{"formula": "InCu7O4", "sg": "P2/m", "xc": "MACE-MPA-0 (machine-learned potential)", "modulus of rigidity (Hill average) [GPa]": 9.81, "E_VRH [GPa]": 28.06}